Q: What does transition-state theory with Eckart tunneling on ωB97M-V//ωB97X-D3(BJ) give for the vapor-phase ligand metathesis of B(CH₂CH₃)(CH₃)₂ with Zn(C₂H₅)₂ giving B(CH₂CH₃)₂(CH₃) and Zn(C₂H₅)(CH₃) (remark: not checked against measurements)?
A: The decadic logarithm of the fraction of reactive collisions in the infinite-pressure limit at 100 °C is -9.8, the decadic logarithm of the fraction of reactive collisions in the infinite-pressure limit at 200 °C is -9.3, the decadic logarithm of the fraction of reactive collisions in the infinite-pressure limit at 300 °C is -8.9 and the decadic logarithm of the fraction of reactive collisions in the infinite-pressure limit at 400 °C is -8.7.